Formula; Space group; System; Method; Remark; Result
InWO4; P21/c, No. 14; -; SevenNet-0 (machine-learned potential); -; cell volume per atom 12.7 Å^3/atom
Ta2PtS2Se4; -; P_Se (3-fold site) in a sheet, dopant: P, 12.5%; SOGGA; doubtful; vacuum work function 5.26 eV